Simulation summary

Q: What does ωB97M-V//ωB97X-D3(BJ) give for gaseous Ti(NCO)(NMe2)3 (name: tris(dimethylamido)(isocyanato)titanium)?
A: The contribution of titanium 3d atomic orbitals to the molecular orbital holding the excess electron in the relaxed anion is 90 %, the contribution of carbon 2p atomic orbitals to the molecular orbital holding the excess electron in the relaxed anion is 4 % and the RMS radius of the excess-electron orbital in the relaxed anion is 1.3 angstrom.